DFT results

At the r2SCAN shifted to the HSE06 gap level, In2CrTeO8 in Cmmm, orthorhombic shows a n∞ of 2.10, a clamped-ion dielectric permittivity ε(∞) of 4.39, a real part of the complex refractive index at 589 nm of 2.18, a long-wavelength birefringence of 0.299, a birefringence Δn at 589 nm of 0.377 and a direct absorption onset at α = 1 μm⁻¹ of 3.30 eV.
At the DFT (r2SCAN) level, Y6PSe2S3 in C2/m shows a shear modulus of 50.0 GPa, a Young's modulus E of 127 GPa, a Poisson coefficient of 0.26, a D_calc of 5.07 g cm⁻³, a bulk modulus B of 89.6 GPa and an elastic anisotropy index Aᵁ of 1.4.
According to r2SCAN+rVV10, titanium(IV) sulfide in R-3m, rhombohedral has a theoretical Eg^dir of 0.60 eV.
According to DFT (r2SCAN), LaAuPb in P63/mmc, hexagonal has a plasma frequency ωp of 1.95 eV, a root-mean-square Fermi velocity of 4.88 ×10⁵ m/s, a ρλ of 69.2 ×10⁻¹⁶ Ω m², a lowest plasma frequency ωp of 1.14 eV, a highest plasma frequency ωp in any direction of 2.25 eV and a product of resistivity and electron mean free path along the most favourable axis of 55.1 ×10⁻¹⁶ Ω m².
At the DFT (r2SCAN) level, PuHSe in P-6m2, hexagonal shows a solar energy absorption of an opaque layer of 75 %, a T_lum (film thickness 10 nm) of 74 % and an average interband contribution to Im(ε) in the 800–2500 nm range of 7.1.
According to DFT (r2SCAN), NaPb2AlF8 in P-1, triclinic has an electron effective mass at 14° from [1−10] of 0.66 m0, an electron effective mass at 24° from [110] of 1.0 m0 and an electron m* at 19° relative to the c axis of 1.3 m0.
At the DFT (r2SCAN) level, SrAg3Au in Cmcm, orthorhombic shows a ΔEf of -0.3 eV/atom.
According to r2SCAN+rVV10, BaBi in P63/mmc (remark: metallic, and in good metals electrons carry most of the heat) has a Pugh's ductility index (B/G) of 1.89, a longitudinal wave speed cL of 2.83 km/s, a transverse sound velocity of 1.57 km/s, a mean sound speed of 1.75 km/s, a Debye temperature TD of 147 K and a minimum phonon thermal conductivity of 0.26 W/(m K).